First-principles data

1. Zn₂MgF₆ [P3̄1m, trigonal]: r2SCAN average self-force constant of Mg 163 N/m, average self-force constant of Zn 185 N/m, average self-force constant of F 114 N/m
2. BaGe₄O₉ [P321, trigonal]: r2SCAN average self-force constant of Ba 78 N/m, average self-force constant of Ge 539 N/m, average self-force constant of O 284 N/m
3. HoLiGe [P6̄2m, hexagonal]: r2SCAN average self-force constant of Li 54 N/m, average self-force constant of Ho 104 N/m, average self-force constant of Ge 102 N/m
4. inverse weberite MnGaF₅·2H₂O: r²SCAN+U average self-force constant of Mn 160 N/m, average self-force constant of Ga 368 N/m, average self-force constant of O 591 N/m, average self-force constant of H 279 N/m, average self-force constant of F 125 N/m
5. Cs₂SiP₂ [Ibam, orthorhombic]: r²SCAN+rVV10 average self-force constant of Cs 31 N/m, average self-force constant of Si 222 N/m, average self-force constant of P 136 N/m
6. hexagonal GdO₃H₃: r2SCAN average self-force constant of Gd 231 N/m, average self-force constant of O 367 N/m, average self-force constant of H 284 N/m
7. Fe₂YBa₃O₉ [P3m1, trigonal]: r²SCAN+U average self-force constant of Ba 85 N/m, average self-force constant of Y 265 N/m, average self-force constant of Fe 411 N/m, average self-force constant of O 155 N/m
8. Ca5(PO4)3F [P63/m]: r2SCAN average self-force constant of Ca 126 N/m, average self-force constant of P 1039 N/m, average self-force constant of O 331 N/m, average self-force constant of F 73 N/m